Relaxed structures from a DFT study of the gas-phase protolysis TaH2Cp2Cl + HCl → TaHCp2Cl2 + H2

They can include metastable forms and fragments. Learned potentials proposed many of the starting structures.

A free molecule (10 C, 1 Cl, 12 H and 1 Ta atoms, singlet), relaxed in ωB97X-D3(BJ):
24
pbc="F F F"
Ta -0.212 0.363 -0.219
C -0.281 -0.05 2.16
H -0.84 -0.896 2.559
C 1.086 -0.063 1.73
H 1.764 -0.912 1.782
C 1.423 1.239 1.287
H 2.403 1.571 0.953
C 0.255 2.055 1.411
H 0.175 3.107 1.146
C -0.767 1.26 1.993
H -1.785 1.587 2.186
C -0.709 -1.971 -0.596
H -1.203 -2.563 0.174
C -1.345 -1.278 -1.643
H -2.419 -1.195 -1.788
C -0.357 -0.6 -2.406
H -0.54 0.034 -3.27
C 0.921 -0.945 -1.867
H 1.887 -0.658 -2.276
C 0.702 -1.772 -0.738
H 1.477 -2.221 -0.12
Cl -2.601 1.07 -0.332
H -0.251 1.807 -1.216
H 1.216 1.031 -0.909

A free molecule (10 C, 2 Cl, 11 H and 1 Ta atoms, singlet), relaxed in ωB97X-D3(BJ):
24
pbc="F F F"
Ta -0.296 0.093 -0.432
C -0.16 0.591 1.974
H 0.636 0.168 2.583
C -0.105 1.814 1.267
H 0.743 2.494 1.21
C -1.372 2.013 0.641
H -1.637 2.852 0.003
C -2.175 0.896 0.917
H -3.175 0.711 0.532
C -1.416 -0.006 1.724
H -1.754 -0.976 2.079
C 0.833 -2.041 -0.208
H 0.328 -2.826 0.35
C 1.734 -1.082 0.31
H 2.067 -1.01 1.343
C 2.096 -0.208 -0.738
H 2.733 0.67 -0.659
C 1.474 -0.678 -1.935
H 1.537 -0.201 -2.91
C 0.704 -1.806 -1.61
H 0.06 -2.36 -2.288
Cl -2.094 -1.63 -0.666
Cl 0.506 2.126 -1.647
H -1.265 0.396 -1.839

The products' complex (10 C, 2 Cl, 13 H and 1 Ta atoms, singlet), relaxed in ωB97X-D3(BJ):
26
pbc="F F F"
Ta 0.05 0.056 -0.343
C -0.649 1.433 1.558
H -1.508 2.088 1.439
C -0.695 0.064 1.917
H -1.59 -0.49 2.196
C 0.647 -0.429 1.899
H 0.967 -1.43 2.179
C 1.501 0.621 1.48
H 2.585 0.582 1.403
C 0.685 1.77 1.248
H 1.028 2.729 0.867
C -0.477 -2.321 -0.103
H -0.756 -2.721 0.87
C -1.362 -1.773 -1.052
H -2.437 -1.66 -0.943
C -0.59 -1.352 -2.18
H -0.978 -0.833 -3.054
C 0.763 -1.639 -1.916
H 1.606 -1.4 -2.562
C 0.844 -2.204 -0.611
H 1.761 -2.511 -0.111
Cl -2.101 1.131 -1.006
H -0.896 4.521 -0.054
H 1.746 0.097 -0.616
Cl 0.761 1.746 -1.975
H -0.905 3.925 -0.53

The reactants' complex (10 C, 2 Cl, 13 H and 1 Ta atoms, singlet), relaxed in ωB97X-D3(BJ):
26
pbc="F F F"
Ta 0.02 0.053 -0.226
C 1.331 0.88 1.582
H 2.4 1.061 1.492
C 0.295 1.841 1.353
H 0.425 2.865 1.009
C -0.938 1.235 1.696
H -1.914 1.705 1.606
C -0.7 -0.107 2.06
H -1.454 -0.835 2.357
C 0.715 -0.323 2.008
H 1.231 -1.237 2.292
C -0.49 -2.297 -0.514
H -1.141 -2.816 0.189
C -0.892 -1.669 -1.707
H -1.914 -1.578 -2.063
C 0.25 -1.077 -2.316
H 0.257 -0.508 -3.243
C 1.388 -1.414 -1.524
H 2.424 -1.184 -1.76
C 0.928 -2.142 -0.398
H 1.557 -2.557 0.387
Cl -2.237 0.873 -0.977
H 0.318 1.426 -1.276
H 1.606 0.587 -0.61
Cl -1.617 4.236 -0.567
H -1.849 2.981 -0.848

A free molecule (10 C, 2 Cl, 11 H and 1 Ta atoms, singlet), relaxed in ωB97X-D3(BJ):
24
pbc="F F F"
Ta 0.128 -0.227 0.469
C -1.269 1.282 1.761
H -1.039 1.419 2.815
C -0.691 2.014 0.678
H -0.031 2.874 0.77
C -1.21 1.472 -0.524
H -1.008 1.839 -1.527
C -2.076 0.388 -0.192
H -2.629 -0.24 -0.887
C -2.14 0.316 1.224
H -2.688 -0.428 1.796
C 2.008 -1.473 -0.34
H 2.614 -1.997 0.395
C 2.181 -0.124 -0.76
H 2.989 0.54 -0.464
C 1.125 0.18 -1.659
H 0.995 1.13 -2.172
C 0.323 -0.991 -1.821
H -0.561 -1.086 -2.45
C 0.888 -2.009 -1.03
H 0.488 -3.01 -0.898
Cl 1.221 -0.522 2.652
Cl -0.875 -2.351 1.297
H 1.257 1.005 0.867
